Simulation summary

When a Ni atom occupying a Ru lattice site in orthorhombic ruthenium diboride (1 out of 8) is calculated with revTPSS (remark: doubtful: it includes the strain energy of another functional's geometry), the ΔE_sub is 1.49 eV.

We ran vdW-DF-cx on an As atom occupying a Si lattice site in ordered Si0.125Ge0.875 in P3m1 (1 out of 4) (remark: doubtful: it includes the strain energy of another functional's geometry) and found that its ΔE_sub is 0.30 eV.